HfCo₂P₂ (space group I4/mmm, No. 139) by r²SCAN => density of states within about 0.2 eV of the Fermi energy 0.314 states/eV per atom, spin polarisation near the Fermi level -16.90 %, largest on-site spin moment 0.695 μ_B
CoPd₃Ge₂Si₂ (space group P4mm, No. 99) by r²SCAN (remark: doubtful: the average over energy may be far from the value at the Fermi level itself, and can even change the other way) => density of states within about 0.2 eV of the Fermi energy 0.216 states/eV per atom
Sr₅Ag (space group P4/mmm, No. 123), biaxial ε∥ = +2%, (100) plane by TM => density of states within about 0.2 eV of the Fermi energy 1.231 states/eV per atom
NiAg₂CuO₄ (space group P2/m, No. 10) by PBEsol => density of states within about 0.2 eV of the Fermi energy 0.552 states/eV per atom, spin polarisation near the Fermi level -19.89 %, largest on-site spin moment 0.479 μ_B
NbAu (space group P4/mmm, No. 123) by HSE06 => density of states within about 0.2 eV of the Fermi energy 0.585 states/eV per atom, ⟨vF⟩ 6.924 10⁵ m/s, GH 79.57 GPa, Young's modulus (Voigt–Reuss–Hill average) 210.2 GPa, elastic modulus C11 290.2 GPa, elastic modulus C12 130.6 GPa
Y₄SnTe₄ (space group C2/m, No. 12) by PBEsol => density of states within about 0.2 eV of the Fermi energy 0.166 states/eV per atom
Sr₃Zn₄Si₂ (space group C2/m, No. 12), pressurized to 1.5 GPa by OFR2 => density of states within about 0.2 eV of the Fermi energy 0.445 states/eV per atom
NiCN₂ (space group P6₃/mmc, No. 194) by r²SCAN+rVV10 (remark: not the ground state; doubtful) => density of states within about 0.2 eV of the Fermi energy 0.339 states/eV per atom
Au₂Mn (space group I4/mmm, No. 139) by PBEsol => density of states within about 0.2 eV of the Fermi energy 0.311 states/eV per atom, ⟨vF⟩ 8.115 10⁵ m/s, spin polarisation near the Fermi level 0.44 %, largest on-site spin moment 3.800 μ_B [observed: ordered moment = 3 μB (CaC2 type, for Mn)]
NiRuF₆ (space group P312, No. 149) by LDA+U => density of states within about 0.2 eV of the Fermi energy 0.872 states/eV per atom, spin polarisation near the Fermi level -100 %, largest on-site spin moment 1.833 μ_B
CoNi4Pd3 (space group Cmmm) by r²SCAN => density of states within about 0.2 eV of the Fermi energy 1.009 states/eV per atom, spin polarisation near the Fermi level -72.73 %, largest on-site spin moment 2.167 μ_B
BaSrMg₂Si₂ (space group P4mm, No. 99), -3.6% strain applied along the [100] axis by LDA (VWN) => density of states within about 0.2 eV of the Fermi energy 0.116 states/eV per atom
Ga4P3N (space group Pm-3m), on the lattice of Ga4As3N by LAK (remark: doubtful) => density of states within about 0.2 eV of the Fermi energy 0.509 states/eV per atom
In₃GaP₄ (space group R3̄m, No. 166), pressurized to 6 GPa by r²SCAN (remark: doubtful) => density of states within about 0.2 eV of the Fermi energy 0.429 states/eV per atom
MgTiFe₄ (space group F4̄3m, No. 216), under uniaxial strain of +1% in the [111] direction, other dimensions fixed by SCAN+rVV10 (remark: doubtful) => density of states within about 0.2 eV of the Fermi energy 0.774 states/eV per atom, spin polarisation near the Fermi level -27.60 %, largest on-site spin moment 2.044 μ_B
Ag7Cu (space group R-3m), -3% biaxial strain in the (0001) plane by r²SCAN => density of states within about 0.2 eV of the Fermi energy 0.252 states/eV per atom, ⟨σ∥⟩ (tension positive) -6.670 GPa
Hf4Al3 (space group P6/mmm), +4.5% biaxial strain in the (0001) plane by LDA => density of states within about 0.2 eV of the Fermi energy 0.443 states/eV per atom
Mg6Rh2Pt (space group P-3m1) by r²SCAN => density of states within about 0.2 eV of the Fermi energy 0.261 states/eV per atom
LaPdAuSn₂ (space group P4/nmm, No. 129), +0.75% strain applied along the [110] axis by MVS => density of states within about 0.2 eV of the Fermi energy 0.374 states/eV per atom
Ba₆AlBiSb (space group P6̄, No. 174) by vdW-DF-C09 => density of states within about 0.2 eV of the Fermi energy 0.945 states/eV per atom
A15 V₃Pt (space group Pm3̄n, No. 223) by LDA => density of states within about 0.2 eV of the Fermi energy 1.474 states/eV per atom
Ta₂W₃Ti₂ (space group R3̄m, No. 166) by PBEsol => density of states within about 0.2 eV of the Fermi energy 1.194 states/eV per atom, GH 69.97 GPa, Young's modulus (Voigt–Reuss–Hill average) 189.8 GPa, elastic modulus C11 316.7 GPa, elastic modulus C12 161.7 GPa, elastic modulus C13 175.0 GPa
IrPt (space group I4₁/amd, No. 141), using the IrCo cell parameters by OFR2 => density of states within about 0.2 eV of the Fermi energy 0.825 states/eV per atom, ⟨vF⟩ 5.926 10⁵ m/s
NbIrSi (space group P6̄2m, No. 189) by HSE06 => density of states within about 0.2 eV of the Fermi energy 0.463 states/eV per atom
Co₄Rh (space group I4/m, No. 87) by PBEsol+SOC => density of states within about 0.2 eV of the Fermi energy 1.275 states/eV per atom, largest on-site spin moment 1.745 μ_B, maximum magnitude of the site-projected orbital moment 0.081 μ_B
Mg₂Pt₄B (space group Cmmm, No. 65), pressurized to 3 GPa by r²SCAN => density of states within about 0.2 eV of the Fermi energy 0.281 states/eV per atom
TiZrVS6 (space group P3m1) by PBEsol => density of states within about 0.2 eV of the Fermi energy 0.252 states/eV per atom, spin polarisation near the Fermi level 57.99 %, largest on-site spin moment 1.333 μ_B
WZn₆ (space group Fm3̄m, No. 225) by WC => density of states within about 0.2 eV of the Fermi energy 0.566 states/eV per atom
Ti6Bi2P (space group P-62m) by r²SCAN => density of states within about 0.2 eV of the Fermi energy 0.871 states/eV per atom
HfCuSi (space group P63/mmc) by HSE12s => density of states within about 0.2 eV of the Fermi energy 0.288 states/eV per atom
WGe₂ (space group I4/mmm, No. 139), biaxial ε∥ = +2.4%, (110) plane by MS-PBEl => density of states within about 0.2 eV of the Fermi energy 0.310 states/eV per atom, ⟨vF⟩ 4.561 10⁵ m/s
Mo4Fe (space group I4/m) by PBEsol => density of states within about 0.2 eV of the Fermi energy 0.797 states/eV per atom, spin polarisation near the Fermi level 17.46 %, largest on-site spin moment 2.229 μ_B